Task: estimate the DFT (PBEsol) result for the band of the bend of OH bonded to Si (mixed with the Si-O stretch of OH bonded to Si; motion of the slab's own bonds; 2 modes per cell) at the reacting site before the step O-H* + SiMe3Cl → O-SiMe2Cl* + CH4 on (101)-oriented alpha-cristobalite SiO$_2$ with 4.9 Q3 Si-OH surface sites per nm² (1.6 nm² supercell) (remark: not checked against measurements; rough, from few k-points).
Answer: infrared intensity (per cell, summed over both in-plane directions) 210 km/mol